## hexagonal MgCdSe2(10-10) surface (space group P6_3mc), thickness t = 11.2 Å
PBE results
mean distance to the closest neighbouring atom: 2.562 angstrom
distance between the top and bottom atomic planes of the slab: 10.75 angstrom
shortest interatomic distance d_min: 2.445 angstrom

## trigonal In2AlP2As(11-20) surface (space group P3m1), thickness t = 6.2 Å
PBE results
mean distance to the closest neighbouring atom: 2.473 angstrom
distance between the top and bottom atomic planes of the slab: 4.688 angstrom
shortest interatomic distance d_min: 2.330 angstrom

## monoclinic MoReSe4 (space group Cm), nanosheet, 2-layer
PBE+D3(BJ) results
mean distance to the closest neighbouring atom: 2.514 angstrom
out-of-plane distance between the outermost atoms: 9.985 angstrom
mean interlayer distance: 6.409 angstrom

## monoclinic HfSnS2Se2 (space group Pm), nanosheet, 2-layer
PBE+D3(BJ) results
mean distance to the closest neighbouring atom: 2.582 angstrom
out-of-plane distance between the outermost atoms: 9.122 angstrom
mean interlayer distance: 6.024 angstrom

## orthorhombic TiGeSi(100) surface (space group Fdd2), thickness t = 6.1 Å
r2SCAN results
mean distance to the closest neighbouring atom: 2.507 angstrom
distance between the top and bottom atomic planes of the slab: 5.212 angstrom
shortest interatomic distance d_min: 2.471 angstrom

## fluorite-type AuIn2(110) surface, thickness t = 9.5 Å
PBE results
mean distance to the closest neighbouring atom: 2.881 angstrom
distance between the top and bottom atomic planes of the slab: 7.443 angstrom
shortest interatomic distance d_min: 2.836 angstrom

## tetragonal NbWO4(100) surface (space group I-4m2), thickness t = 4.0 Å
PBE results
mean distance to the closest neighbouring atom: 1.897 angstrom
distance between the top and bottom atomic planes of the slab: 3.113 angstrom
shortest interatomic distance d_min: 1.818 angstrom

## orthorhombic Ta3CN2(010) surface (space group Amm2), thickness t = 4.6 Å
PBEsol results
mean distance to the closest neighbouring atom: 2.010 angstrom
distance between the top and bottom atomic planes of the slab: 3.480 angstrom
shortest interatomic distance d_min: 1.986 angstrom

## cubic manganese (Mn) (space group Fm-3m), (110)-oriented surface, thickness t = 13.5 Å
PBEsol results
remark: doubtful
mean distance to the closest neighbouring atom: 2.343 angstrom
distance between the top and bottom atomic planes of the slab: 11.88 angstrom
shortest interatomic distance d_min: 2.236 angstrom

## orthorhombic V3B4(100) surface (space group Immm), thickness t = 7.4 Å
PBEsol results
mean distance to the closest neighbouring atom: 1.929 angstrom
distance between the top and bottom atomic planes of the slab: 5.930 angstrom
shortest interatomic distance d_min: 1.709 angstrom

## rhombohedral Al2NP(11-20) surface (space group R3m), thickness t = 7.0 Å
PBE results
mean distance to the closest neighbouring atom: 1.984 angstrom
distance between the top and bottom atomic planes of the slab: 6.353 angstrom
shortest interatomic distance d_min: 1.833 angstrom

## GdFeO3-type YTiO3(100) surface, thickness t = 5.7 Å
PBE results
mean distance to the closest neighbouring atom: 1.976 angstrom
distance between the top and bottom atomic planes of the slab: 4.675 angstrom
shortest interatomic distance d_min: 1.838 angstrom

## cubic CoTi(110) surface (space group Pm-3m), thickness t = 8.3 Å
PBEsol results
remark: doubtful
mean distance to the closest neighbouring atom: 2.448 angstrom
distance between the top and bottom atomic planes of the slab: 6.347 angstrom
shortest interatomic distance d_min: 2.348 angstrom

## trigonal Mo2Co2NiSi4(11-20) surface (space group P3m1), thickness t = 3.7 Å
PBEsol results
mean distance to the closest neighbouring atom: 2.275 angstrom
distance between the top and bottom atomic planes of the slab: 2.434 angstrom
shortest interatomic distance d_min: 2.222 angstrom

## Cd2HgZn2S5 (space group R3m), (11-20) surface, 4.0 Å film
r2SCAN results
mean distance to the closest neighbouring atom: 2.348 angstrom
distance between the top and bottom atomic planes of the slab: 2.609 angstrom
shortest interatomic distance d_min: 2.241 angstrom

## B2 ScRu (space group Pm-3m), (110) surface, 18.2 Å film
PBE results
mean distance to the closest neighbouring atom: 2.753 angstrom
distance between the top and bottom atomic planes of the slab: 15.85 angstrom
shortest interatomic distance d_min: 2.727 angstrom